DFT results

crystal; space group; case; functional; remark; result
C1 W1; P-6m2; WC-type, (11-20)[0001] shear, other stress components relaxed; r2SCAN meta-GGA; this method missed its lab check; "ideal shear strength (first peak of the true stress) 42.4 GPa; ratio of the ideal strength to the shear modulus 0.133"
In1 P1; P63mc; wurtzite-type, sheared along [1-100] on (0001) with the remaining stresses relaxed to zero; r2SCAN meta-GGA; this method missed its lab check; "ideal shear strength (first peak of the true stress) 5.80 GPa; ratio of the ideal strength to the shear modulus 0.205"
Al3 Sc1; Pm-3m; L1_2 structure, at 2 GPa hydrostatic tension, shear on (111) along [11-2], other stresses relaxed, stress and strain measured from the hydrostatically stretched state; r2SCAN meta-GGA; not checked against measurements; "ideal shear strength (first peak of the true stress) 6.76 GPa; engineering shear strain at the peak stress 21 %"
Cd1 S1; F-43m; pure shear stress on the (111) plane in the [11-2] direction; r2SCAN meta-GGA; "this method missed its lab check; another distortion may set in much earlier"; "ideal shear strength (first peak of the true stress) 2.15 GPa; ratio of the ideal strength to the shear modulus 0.181"
InN; P63mc; wurtzite structure, in shear on (10-10) along [-12-10], other stresses relaxed; RPBE; the same calculation in r2SCAN missed its lab check; ideal shear strength (first peak of the true stress) 8.95 GPa
N1 Zr1; Fm-3m; pure shear stress on the (111) plane in the [1-10] direction; r2SCAN meta-GGA; this method missed its lab check; "ideal shear strength (first peak of the true stress) 29.2 GPa; ratio of the ideal strength to the shear modulus 0.170"
Si2N2O; Cmc21; sinoite structure, axes c < b < a, in shear on (001) along [110], other stresses relaxed; DFT (PBEsol); "the same calculation in r2SCAN missed its lab check; the crystal gives way abruptly"; ideal shear strength (first peak of the true stress) 16.6 GPa
Ga1 N1; P63mc; periodically ordered alloy containing 1 Sc_Ga per 6 Ga lattice sites, wurtzite phase, neutral Ga5ScN6 cell with P31m symmetry, sheared on the (10-10) plane in the [-12-10] direction, all other stresses relaxed to zero; DFT (PBEsol); "not checked against measurements; earlier instabilities weren't tested"; "ideal shear strength (first peak of the true stress) 13.4 GPa; engineering shear strain at the peak stress 24.5 %; change in the ideal shear strength from the pure host's -30.1 %"
Nb1 P1; I41md; NbAs-type, (001)[110] shear, other stress components relaxed; r2SCAN meta-GGA; this method missed its lab check; "ideal shear strength (first peak of the true stress) 17.3 GPa; ratio of the ideal strength to the shear modulus 0.156"
InAs; F-43m; in shear on (110) along [001], other stresses relaxed; DFT (PBEsol); the same calculation in r2SCAN missed its lab check; ideal shear strength (first peak of the true stress) 7.82 GPa